When a freestanding (100)-oriented rutile TiO2 (P42/mnm) film 6 cation layers thick (cell: 2×2, cell area: 54 Å², NH3 uptake: 3 per face per cell) is calculated with r²SCAN+rVV10 (remark: not checked against measurements), the cation sublattice layer spacing L1–L2 (L1 at the surface, both faces averaged) is 2.260 Å, the cation sublattice layer spacing L2–L3 (L1 at the surface, both faces averaged) is 2.330 Å and the cation sublattice layer spacing L3–L4 (L1 at the surface, both faces averaged) is 2.274 Å.

When Ni self-interstitial diffusion along the Σ3 (112)[1-10] symmetric tilt GB in CsCl-type NiAl is calculated with DFT-PBEsol (remark: not checked against measurements), the migration barrier Em, [1-10] direction is 0.05 eV, the migration barrier Em, [11-1] direction is 0.96 eV, the lowest activation energy for migration along the boundary minus that in the bulk is -0.15 eV and the migration barrier in the easiest direction minus the bulk's, plus the segregation energy is -1.32 eV.

When the Langmuir–Hinshelwood step MoCl5* + SiH3* → MoCl4* + SiH3Cl* on Mo(110) is calculated with harmonic transition-state theory on RPBE//rev-vdW-DF2 (remark: only an estimate, as no saddle converged; further bonds break past the saddle), the log10(kf/s⁻¹) at 200 °C, per site at unit coverages is 5.4, the log10(kf/s⁻¹) at 300 °C, per site at unit coverages is 6.7, the log10(kf/s⁻¹) at 400 °C, per site at unit coverages is 7.5 and the 300 °C reverse rate constant per site at unit coverages, log10(k/s⁻¹) is 1.3.

When (SH)_Se defect in isolated 1L 1T-PtSe2 is calculated with dielectric-dependent range-separated hybrid r²SCAN (remark: such values missed their lab check), the ε(+/0) − Ev is 1.24 eV, the donor ionization energy (+/0) is 1.24 eV, the (+1/0) charge transition level relative to the vacuum level is -5.21 eV, the acceptor ionization energy (0/-) is 1.80 eV, the Ec − ε(0/-) is 0.67 eV and the (0/-1) charge transition level relative to the vacuum level is -4.64 eV.

When gaseous IrCl(PF3)⁻ (doublet, anion of: chloro(trifluorophosphine)iridium) is calculated with ωB97X-D3(BJ), the zero-point energy is 0.304 eV, the minimum harmonic frequency ω_min is 39 cm^-1 and the highest normal-mode frequency (harmonic) is 876 cm^-1.

When single Au adatom on a free-standing pristine GaS monolayer (relaxed adsorption geometry) is calculated with r²SCAN+rVV10 (remark: this method missed its lab check), the vertical distance from the sheet midplane is 4.49 Å.

When the reaction SiC* → C* + Si* on Si-terminated TaSi2(10-12) is calculated with RPBE//rev-vdW-DF2 (remark: the saddle has no imaginary mode on a rigid slab; the surface itself rearranges), the activation energy (Ea) relative to the adsorbed reactant state is 1.22 eV.

We ran LC-ωPBE-D3(BJ)/SMD//B3LYP-D4 on the cleavage of the Si–Sn bond by HF in water for the SiF3-SnH3 cluster model of SiGeSn (microsolvated by 3 extra waters, 1 mol/L etchant, associative route) (remark: this method missed its lab check; the change with temperature is unreliable) and found that its log₁₀(k_TST/s⁻¹) per bond (80 °C, [etchant] = 1 M) is -0.7.